compound; space group; case; functional; remark; result; experimental value
Li5NbO5; C2/m; -; DFT (r2SCAN); -; "density 3.24 g/cc; signed distance to the hull of all other phases (positive above) 10 meV atom⁻¹; cohesion energy 5.05 eV/atom"; -
thulium sesquisulfide; No. 206; -; derived from DFT (r²SCAN); 4f levels left out; band gap of the r2SCAN starting point for G0W0 2.64 eV; -
rock-salt lead(II) telluride; -; -; G0W0 with spin-orbit coupling; -; theoretical band gap 0.30 eV; band gap 0.3 eV (298 K)
Sn4RuMg; No. 140; (110) surface; r²SCAN+rVV10; -; work function 4.40 eV; -